{"formula": "Pt(110) + 18.4 Cl/nm² (adsorbed on the bare surface)", "case": "reaction Cl(g) → Cl(surface), surface area of 0.87 nm² per cell", "xc": "RPBE//r2SCAN+rVV10", "remark": "r2SCAN+rVV10 missed its lab check; a rebuilt layer, which a real surface needn't reach; its electronic state is in doubt; r2SCAN+rVV10's magnetism here may be an artefact", "cumulative average reaction energy up to this coverage, starting from zero [eV]": -2.04}
{"formula": "Cl-substituted hydroxylated α-Al2O3(0001), initially 15.3 bridging OH per nm², with 0.7 per nm² of them replaced by Cl", "case": "reaction OH(surface) + 1/2 Cl2(g) → Cl(surface) + 1/2 O2(g) + 1/2 H2(g), surface area of 1.37 nm² per cell", "xc": "RPBE//r2SCAN+rVV10", "remark": "not checked against measurements", "cumulative average reaction energy up to this coverage, starting from zero [eV]": 1.81}
{"formula": "Al(100) + 18.9 Cl/nm² (adsorbed on the bare surface)", "case": "reaction 1/2 Cl2(g) → Cl(surface), surface area of 1.27 nm² per cell", "xc": "r2SCAN+rVV10", "remark": "this method missed its lab check; a rebuilt layer, which a real surface needn't reach", "cumulative average reaction energy up to this coverage, starting from zero [eV]": -2.27, "mean reaction energy between 12.6 nm⁻² and this coverage [eV]": -2.02}
{"formula": "rearranged OH-bearing amorphous InGaZnO4 surface at an adsorbed HCl coverage of 6.9 nm⁻²", "case": "reaction HCl(g) → HCl(surface, split or whole), surface area of 1.16 nm² per cell", "xc": "r2SCAN+rVV10", "remark": "not checked against measurements; a rebuilt layer, which a real surface needn't reach; one patch of a glass that a learned potential made", "cumulative average reaction energy up to this coverage, starting from zero [eV]": -1.47, "mean reaction energy between 5.2 nm⁻² and this coverage [eV]": -1.27}